First-principles data

crystal & system & method & remark & result \\
\hline
gas-phase dissociative electron attachment e⁻ + Hf(SiMe3)(OMe)3 → Hf(SiMe3)(OMe)2 + OCH3⁻ & - & ωB97M-V//ωB97X-D3(BJ) & not checked against measurements & reaction threshold energy from thermochemistry at 0 K 4.01 eV \\
B11 AgZr & r2SCAN-relaxed structure & HSE06 + Boltzmann transport with a constant mean free path & the same calculation in r2SCAN missed its lab check; a component's sign depends on the scattering that is assumed & ordinary Hall coefficient R$_0$ at 295 K in a weak field parallel to a (negative for electron-like carriers) 1.81 ×10⁻¹⁰ m³/C; normal Hall coefficient at 295 K in a weak magnetic field parallel to c (negative for n-type conduction) -0.281 ×10⁻¹⁰ m³/C; orientationally averaged weak-field ordinary Hall coefficient at 295 K 1.12 ×10⁻¹⁰ m³/C \\